Within HSE06 hybrid DFT, a vacant O site near the interface of the ZrO2/SiO2 stack on the (001) face of Si (3.7 Å into the amorphous ZrO2 from interface 3, the second interface of SiO2 with ZrO2, at a site bonded to 3 Zr) (remark: one site in one model; a metastable level; a lower structure may be missing; this method missed its lab check) is found to have a Fermi energy relative to the Si VBM at which charge states +2 and +1 are equally stable of 0.61 eV, a depth of the (+2/+1) transition level below the Si conduction band edge of 0.51 eV, an E(+2/+1) − E_V, with E_V of amorphous ZrO2 of 3.85 eV, a conduction band minimum of amorphous ZrO2 minus the (+2/+1) charge transition level of 1.21 eV, an E(+2/+1) − E_V, with E_V of amorphous SiO2 of 4.46 eV and a conduction band minimum of amorphous SiO2 minus the (+2/+1) charge transition level of 3.01 eV.